Compound, Functional, Remark, Result
"O vacancy with one H inside, in amorphous InYO (cation ratio In:Y = 5:1)", HSE06 (relaxed in HSE06), a learned potential made the glass; not checked against measurements, "standard deviation over sites of the reaction energy per H for filling the vacancy from H2 gas, charge state +2 empty and +1 filled, Fermi level at the CBM 0.25 eV"
"O vacancy with one H inside, in amorphous InTiO (cation ratio In:Ti = 5:1)", DD-PBE0, a learned potential made the glass; not checked against measurements, "standard deviation over sites of the reaction energy per H for filling the vacancy from H2 gas, charge state 0 empty and +1 filled, Fermi level at the CBM 0.43 eV; standard deviation over sites of the reaction energy per H for filling the vacancy from H2 gas, charge state +2 empty and +1 filled, Fermi level at the CBM 0.56 eV"